Computed values

cubic PbW3 (Pm-3n) / DFT-r2SCAN / N(E) within ~0.2 eV of EF: 0.567 states/eV per atom